DFT results

## GaTiTaO6 (P42nm), gap: HSE06, wavelength: 193, period: 100, width: 30, height: 150
Meep, on r²SCAN with the gap of HSE06 results
WGP extinction ratio at 193 nm: 31.7 dB
transmission of the wire grid at 193 nm: 28 %

## Bi4Ti3O12 (R-3)
r2SCAN results
ρ: 8.48 g/cc
energy above the convex hull of competing phases: 67 meV atom⁻¹
atomization energy per atom: 5.24 eV/atom
experiment: Bi4Ti3O12 (orthorhombic, Aea2): density 7.85 g/cm³

## LuTaB4 (P6/mmm)
r2SCAN results
root-mean-square Fermi speed ⟨v_F²⟩^(1/2): 7.75 10⁵ m/s

## 2H-MoSe2 (P63/mmc)
QSGW with the vertex results
E_g (QSGW with vertex corrections): 1.32 eV
minimum direct band gap from QSGW with vertex corrections: 1.65 eV
experiment: band gap 1.1 eV (n-type), smallest direct gap 1.57 eV (300 K, A exciton transition energy, exciton binding not added)